Calculations on Ir(CH2CHCH2)* → Ir(CH2CHCH)* + H* on Si-terminated IrSi(011) (b < a < c) with 2.5 Cl nm⁻² preadsorbed (surface cell area 1.57 nm²) with RPBE//rev-vdW-DF2 (remark: the barrier may be too low, as DFT didn't follow the whole path) yield an activation barrier relative to the adsorbed reactant of 1.92 eV, a reverse barrier height, E_b,rev, from products at infinite separation on the surface of 1.06 eV and a change in transition-state energy from the clean surface, with both energies relative to the gas of 0.21 eV. Calculations on the reaction Ti(N(CH3)2)2Cl2* → Ti(N(CH3)2)2Cl* + Cl* on Si-terminated C54-TiSi2(111) precovered with 7.3 CH3 per nm² (surface cell area 1.36 nm²) with rev-vdW-DF2 (remark: this method missed its lab check on clean surfaces' barriers; the surface itself rearranges; the layer rearranges into a lower form than its reference; an adsorbed state may be short-lived; the layer has a lower arrangement that the search missed; counts from the reactant's rearranged layer; the top may be too high, as its layer is in a higher form than the reactant's; may include a further rebuilding of the surface) yield an activation barrier relative to the adsorbed reactant of 1.53 eV. Calculations on the surface reaction AlI3(ads) → AlI2(ads) + I(ads) on Al/Ir-terminated IrAl(110) initially covered with 7.8 Cl adatoms per nm² (surface cell area 1.02 nm²) with rev-vdW-DF2 (remark: this method missed its lab check on clean surfaces' barriers; the layer rearranges into a higher form than its reference, and a lower one may exist; the barrier may be too high, as the path starts above the reactants' lowest state; the saddle is mainly another motion than the bond's breaking) yield an activation barrier relative to the adsorbed reactant of 0.47 eV. Calculations on SiH3SiH* dissociation to SiH3* and SiH* on the mixed Ni/Si termination of NiSi(010) (b < a < c setting) with RPBE//rev-vdW-DF2 (remark: the saddle has no imaginary mode on a rigid slab; the saddle is mainly another motion than the bond's breaking) yield an activation barrier relative to the adsorbed reactant of 0.47 eV. With rev-vdW-DF2, we obtain for SiH2Cl2* dissociation to SiH2Cl* + Cl* on the (111) face of Si-terminated NiSi2 carrying 7.8 CO per nm² (surface cell area 1.15 nm²) (remark: this method missed its lab check on clean surfaces' barriers; the surface itself rearranges; the layer rearranges into a lower form than its reference; an adsorbed state may be short-lived; the layer has a lower arrangement that the search missed; counts from the reactant's rearranged layer; the top may be too high, as its layer is in a higher form than the reactant's; the layer is metastable) an activation barrier relative to the adsorbed reactant of 0.77 eV. Calculations on CH3N(C)CH2CNC(a) → CH3N(C)CHCNC(a) + H(a) on the Co(0001) facet with r2SCAN+rVV10//rev-vdW-DF2 (remark: the same calculation in rev-vdW-DF2 missed its lab check; its magnetic state may differ from rev-vdW-DF2's) yield an activation barrier relative to the adsorbed reactant of 0.89 eV. Calculations on H elimination from AlH(N(CH3)3)* on Al-terminated NiAl(100), yielding Al(N(CH3)3)* + H* with optB88-vdW//rev-vdW-DF2 (remark: the same calculation in rev-vdW-DF2 missed its lab check) yield an activation barrier relative to the adsorbed reactant of 0.29 eV. Calculations on CH3OH* → CH2OH* + H* on Rh(111) at an hfac precoverage of 1.3 nm⁻² (1.57 nm² cell, hfac: hexafluoroacetylacetonate) with r2SCAN+rVV10//rev-vdW-DF2 (remark: the same calculation in rev-vdW-DF2 missed its lab check on clean surfaces' barriers; the slab's lower magnetic state isn't used) yield an activation barrier relative to the adsorbed reactant of 0.76 eV and a reverse barrier height, E_b,rev, from products at infinite separation on the surface of 0.79 eV. With r2SCAN+rVV10//rev-vdW-DF2, we obtain for the reaction AlH2I* → AlHI* + H* on Al/Cu-terminated η2-CuAl(001) (axes b < c < a) (remark: the same calculation in rev-vdW-DF2 missed its lab check; a lower path, on which other bonds change too, may exist; the barrier may be too low, as DFT didn't follow the whole path) an activation barrier relative to the adsorbed reactant of 0.80 eV and an apparent activation energy relative to the gas-phase reactant of -1.66 eV. With r2SCAN+rVV10//rev-vdW-DF2, we obtain for the elementary step CHCCH(CH)O* + * → CHCHO* + CHC* on Ir(100) (remark: the same calculation in rev-vdW-DF2 missed its lab check) an activation barrier relative to the adsorbed reactant of 0.76 eV. With rev-vdW-DF2, we obtain for the reaction COH* → OH* + C* on Al-terminated D023-ZrAl3(110) (remark: this method missed its lab check) an activation barrier relative to the adsorbed reactant of 0.00 eV. With optB88-vdW//rev-vdW-DF2, we obtain for the reaction Co(acac)3* → Co(acac)2* + acac* on Si-terminated CoSi2(111) precovered with 5.4 Cl per nm² (1.49 nm² cell, acac: acetylacetonate) (remark: the same calculation in rev-vdW-DF2 missed its lab check on clean surfaces' barriers; the barrier may be far too high, as the path may not begin at the reactant's lowest pose; a lower path may have been missed; DFT didn't follow the whole path) an activation barrier relative to the adsorbed reactant of 0.77 eV and an apparent activation energy relative to the gas-phase reactant of -0.66 eV.